First-principles data

Crystal & Symmetry & Method & Remark & Mixing energy relative to LiMg$_2$Ag and LiMg$_2$Ga in the Fm$\bar{3}$m structure [meV per atom] \\
\hline
Li4Mg8GaAg3 & Pm-3m & PBE+D3(BJ) & doubtful: it includes the strain energy of another functional's geometry & -11.09 \\